formula; case; functional; remark; activation energy of the vacancy hop relative to Pd's own (barrier difference less binding) [eV]
Sb on Pd's site in amorphous Pd80Si20; mean over sites; PBEsol on r2SCAN geometries; "the same calculation in r2SCAN missed its lab check; a learned potential made the glass; some hops differ from the host atom's; sites were chosen for an easy hop of the host's atom"; -0.23